r2SCAN+rVV10 predicts that a Si atom (bonded to 3 Rh of the surface) of the adsorbed product of the step SiH3* → SiH2* + H* (earlier: SiH4 dissociates at its bond to H) on bare Rh(111) (coverage 1.01 per nm²) (remark: two H had left the Si atom beforehand, which the equation doesn't show; the product may have lower forms) has a bond length between adsorbate Si and surface Rh of 2.29 Å and a vertical offset Δz from the highest non-H atom of the pre-adsorption surface of 1.8 Å.